{"formula": "La2Ni3ZnSi4", "sg": "P-4m2", "xc": "r2SCAN, for the best-conducting or the mean polarisation", "remark": "above a zero of ε1 at 1.43 eV that is too damped to count", "Epl of the lowest plasmon mode (best-conducting or average polarization) [eV]": 15.30}
{"formula": "PrNi2Bi2", "sg": "P4/nmm, tetragonal", "xc": "r2SCAN, for the best-conducting or the mean polarisation", "remark": "above a zero of ε1 at 2.55 eV that is too damped to count", "Epl of the lowest plasmon mode (best-conducting or average polarization) [eV]": 13.90}
{"formula": "Ni2BiS", "sg": "Pmma, orthorhombic", "xc": "r2SCAN, for the best-conducting or the mean polarisation", "remark": "above a zero of ε1 at 1.54 eV that is too damped to count", "Epl of the lowest plasmon mode (best-conducting or average polarization) [eV]": 18.48}
{"formula": "Ta2Ge", "sg": "Pnma, orthorhombic", "xc": "r2SCAN+rVV10, for the best-conducting or the mean polarisation", "remark": "above a zero of ε1 at 0.74 eV that is too damped to count", "Epl of the lowest plasmon mode (best-conducting or average polarization) [eV]": 20.64}
{"formula": "Zr4Ga2S", "sg": "C2/m, monoclinic", "xc": "r2SCAN, for the best-conducting or the mean polarisation", "remark": "above a zero of ε1 at 0.84 eV that is too damped to count", "Epl of the lowest plasmon mode (best-conducting or average polarization) [eV]": 16.91}
{"formula": "BaMgSb2", "sg": "I4/mmm, tetragonal", "xc": "r2SCAN+rVV10, for the best-conducting or the mean polarisation", "Epl of the lowest plasmon mode (best-conducting or average polarization) [eV]": 1.76}
{"formula": "HfAg3", "sg": "P4/mmm", "xc": "r2SCAN+D4, for the best-conducting or the mean polarisation", "remark": "above a zero of ε1 at 3.30 eV that is too damped to count", "Epl of the lowest plasmon mode (best-conducting or average polarization) [eV]": 11.01}
{"formula": "Pr5GeSi2", "sg": "I4/mcm, tetragonal", "xc": "r2SCAN, for the best-conducting or the mean polarisation", "remark": "above a zero of ε1 at 1.22 eV that is too damped to count", "Epl of the lowest plasmon mode (best-conducting or average polarization) [eV]": 13.51}
{"formula": "MnRhSi", "sg": "Pnma, orthorhombic", "xc": "r2SCAN, for the best-conducting or the mean polarisation", "remark": "above a zero of ε1 at 0.70 eV that is too damped to count", "Epl of the lowest plasmon mode (best-conducting or average polarization) [eV]": 20.35}
{"formula": "NaCl-type terbium monosulfide", "xc": "r2SCAN, for the best-conducting or the mean polarisation", "Epl of the lowest plasmon mode (best-conducting or average polarization) [eV]": 3.03}
{"formula": "Cs2HgSbBr6", "sg": "Fm-3m, cubic", "case": "wavelength: 633, thickness: 10", "xc": "r2SCAN+rVV10, for the best-conducting or the mean polarisation", "Epl of the lowest plasmon mode (best-conducting or average polarization) [eV]": 0.98, "photon energy at which the interband ε2 reaches 1 for the best-conducting or the mean polarization [eV]": 1.09}
{"formula": "Nb8Fe", "sg": "Fmmm, orthorhombic", "xc": "r2SCAN+rVV10, for the best-conducting or the mean polarisation", "Epl of the lowest plasmon mode (best-conducting or average polarization) [eV]": 11.63}